Simulation summary

## MoNi (P2_1/m)
DFT (r2SCAN) results
compression modulus: 258 GPa

## Ca2RuGa2 (Immm)
DFT (r2SCAN) results
compression modulus: 56 GPa

## ordered AgIn0.5Al0.5 (Pmm2)
DFT (r2SCAN) results
compression modulus: 83 GPa

## Sr2MgP2 (Cmc2_1)
r²SCAN+rVV10 results
compression modulus: 49 GPa